crystal & case & theory & remark & result \\
\hline
clean Pt(111) & RuO4 adsorbed, supercell area of 1.07 nm² & RPBE//r2SCAN+rVV10 & not checked against measurements; a structure isn't fully relaxed; its electronic state is in doubt & molecular E_ads, negative for exothermic adsorption -0.49 eV \\
gas-phase reaction SiH2(NHMe2) → SiH2 + HNMe2 & - & PBE0-D3(BJ) & - & length of the Si-N bond to the dissociating ligand before dissociation 2.006 angstrom; total Wiberg-Mayer bond order to the dissociating ligand 0.56; relaxed bond force constant k_relaxed for the bond that dissociates 133 N/m; QTAIM charge of the leaving ligand in the reactant 0.02 e; vertical bond dissociation energy, electronic energy only 168 kJ/mol \\
zinc blende AlN with Mg on 12.5% of the cation sites and Ti on 12.5% of the cation sites & stress-free, one quasi-random Al36Mg6Ti6N48 cell & LDA & the same calculation in HSE06 missed its lab check & theoretical band-gap energy (counting any defect levels) 1.85 eV \\
interstitial hydrogen near the interface between amorphous SiO2 and the underlying amorphous InGaZnO4 & on the a-InGaZnO4 side, 0.9 Å from interface 1, bonds: 1 O at charge +1, 2 Ga at charge -1 & HISS & one site in one model; a metastable level in HSE06; the same calculation in HSE06 missed its lab check & thermodynamic charge-state transition energy (0/-1) measured from the valence band top of amorphous InGaZnO4 2.28 eV \\